At the r2SCAN on r2SCAN+rVV10 geometries level, adsorbed atomic O on amorphous SiO2 with 4.1 F atoms/nm² (coverage 0.69 × 10¹⁴ cm⁻²) (remark: one small patch, and a learned potential made the glass; the surface is metastable, as it has a lower form; a bond of the surface opens) shows a change in the vacuum energy level from the adsorbate-free to the adsorbate-covered surface of 0.04 eV.